SnZr3O8 [Amm2], on the lattice of CeZr3O8 / DFT-PBEsol (remark: doubtful) / hole effective mass (harmonic mean over directions) 1.911 m₀